* As substituting for Si at the coincidence interface of B20 CoSi(001) with two sheets of graphene, one solute in every 0.77 nm², 4:15 surface cells coincident, 15° twist, graphene lattice strained by 0.8% and -3%: RPBE+D4 (remark: not checked against measurements; an idealized interface, with no sites tried inside the graphene; the interface was relaxed in a higher electronic state) segregation energy from a substitutional site in bulk CoSi (negative if bound) (most stable site) -1.50 eV
* copper on Si sites in the B20 CoSi(001) / Ti-terminated TiN(111) coincidence interface, Γ = 1/1.15 atoms/nm², 6:15 interface supercell, twisted by 0°, TiN lattice strained 1.5% and -2.4%: RPBE (remark: not checked against measurements; an idealized interface, with no sites tried inside the TiN; the interface was relaxed in a higher electronic state) segregation energy from a substitutional site in bulk CoSi (negative if bound) (most stable site) -0.55 eV